First-principles data

Task: estimate the HSE result for a Ga dangling bond back-bonded to three N atoms near the SiO<sub>2</sub>/GaN(1-100) interface (0.6 angstroms inside the GaN from interface 1) (remark: one site in one model; this method failed its lab check on Si and SiC).
Answer: defect transition level (+1/0) above E<sub>V</sub> of GaN 2.85 eV, CTL (+1/0) depth below the GaN CBM 0.36 eV, Fermi level above the amorphous SiO<sub>2</sub> VBM at which charge states +1 and 0 have equal formation energy 3.74 eV and E<sub>C</sub> − E<sub>t</sub> (+1/0, a-SiO<sub>2</sub>) 3.73 eV

Task: estimate the r²SCAN result for an N vacancy near the interface of Si3N4 on the polar faces of GaN (5.3 Å into the amorphous Si3N4 from interface 2, the N face, (000-1), of GaN against Si3N4, at a site bonded to 3 Si) (remark: one site in one model; the glass itself may hold the carrier; the same calculation in HSE06 missed its lab check).
Answer: defect transition level (0/-1) above E<sub>V</sub> of GaN 2.10 eV

Q: What does TASK give for an O vacancy with added H near the interface of Al2O3 on GaN(0001) (0.8 Å into the amorphous Al2O3 from interface 1, the Ga face, (0001), of GaN against Al2O3) (remark: one site in one model; the passivant doesn't stay bonded at the defect; includes a wider rearrangement of the stack; its depth differs with its charge; the same calculation in HSE06 missed its lab check)?
A: The defect transition level (+3/+1) above E<sub>V</sub> of GaN is 0.82 eV.

Task: estimate the TASK result for interstitial H near the interface of pseudomorphic Al0.25Ga0.75N on GaN(0001) (5.3 Å into the GaN from interface 1, the Ga face, (0001), of GaN against Al0.25Ga0.75N, bonded to 1 N at charge +1, bonded to 3 Ga at charge -1) (remark: one site in one model; the same calculation in HSE06 missed its lab check).
Answer: defect transition level (+1/-1) above E<sub>V</sub> of GaN 2.44 eV